DFT results

* SrFe2As2 (I4/mmm, No. 139), (1 0 0) face, film thickness 7.9 Å: r²SCAN density of states within about 0.2 eV of the Fermi energy 0.481 states/eV per atom, electron spin polarization in an energy window around EF -6.75 %, maximum local spin moment 2.700 μ_B
* CuSn4AuBi4 (C2), (100) surface, 13.2 Å film: PBE+D3(BJ) density of states within about 0.2 eV of the Fermi energy 0.450 states/eV per atom
* A15 V3Si, neutral silicon vacancy defect, 32-atom host supercell: PBE mean outward displacement of first-shell atoms from the defect site 0.035 Å, largest atomic shift in the host crystal 0.040 Å
* In5GaAs6 (Cm, No. 8), (0 1 0) face, film thickness 19.4 Å: PBE specific surface energy 0.5 J m⁻²